## CsPbTbCl6 (#149)
HSE06 results
remark: 4f levels left out
calculated band gap in the presence of spin-orbit coupling: 4.61 eV
calculated direct band gap with SOC: 4.63 eV